When the Ca-Cu-Ag compound CaCu4Ag in F-43m, no. 216 is calculated with r²SCAN, the average Bader volume of Ca is 12.1 Å³, the average Bader volume of Cu is 14.4 Å³ and the average Bader volume of Ag is 19.9 Å³.